Computed values

| Formula | Space group | Case | Functional | Result |
|---|---|---|---|---|
| Ba2Mg3Zn | R-3m | neutral H interstitial, 24-atom cell, from the pure elements | r2SCAN meta-GGA | formation energy -0.47 eV |
| rhombohedral Bi3S4 | No. 166 | I-for-S substitution (3-fold site), 1 of 16 replaced | rVV10 | substitution energy 0.39 eV |
| monoclinic Pb8Se3Te4S | No. 6 | - | r2SCAN meta-GGA | volume 32.2 Å³/atom |
| trigonal Mn2SnF6 | No. 162 | neutral missing F atom, supercell of 27 atoms | r2SCAN+rVV10 | net spin moment of the cell 29 μB; largest spin moment on one atom 4.377 μB |